Cl7MnP (space group P63) by r²SCAN+U => ΔHf -1.03 eV atom⁻¹
Cl5RbSn2 (space group I4/mcm) by r2SCAN => ΔHf -1.46 eV atom⁻¹
Mn3Ge (space group Pm-3n) by r2SCAN => ΔHf -0.08 eV atom⁻¹
PbZrF6 (space group Ama2) by PBE => ΔHf -3.22 eV atom⁻¹
CdSb2 (space group I4122) by r²SCAN+rVV10 => ΔHf -0.04 eV atom⁻¹
Ag5Bi3S7 (space group R3m) by PBE => ΔHf -0.17 eV atom⁻¹
jimboite (manganese orthoborate) by HSE06 => ΔHf -2.25 eV atom⁻¹
Ac2MgO6Si (space group Cmc21) by r2SCAN => ΔHf -3.35 eV atom⁻¹
CaCu2HgSr4 (space group I4/mcm) by r2SCAN => ΔHf -0.17 eV atom⁻¹
CaH3O3Rb (space group R3) by optB86b-vdW => ΔHf -1.74 eV atom⁻¹
Cs13Fe4O17 (space group I4) by r²SCAN+U => ΔHf -1.44 eV atom⁻¹
zinc pyrosulfate (space group P-1) by PBE => ΔHf -1.29 eV atom⁻¹
Ta4VGeC4 (space group P3m1) by r2SCAN => ΔHf -0.61 eV atom⁻¹
Mo2N3Ti (space group P-3m1) by PBE => ΔHf -0.65 eV atom⁻¹
(PBr3)(P4O9) (space group R3m) by r²SCAN+D4 => ΔHf -1.63 eV atom⁻¹
Hf3N4Zr (space group Pm-3m) by r2SCAN => ΔHf -1.89 eV atom⁻¹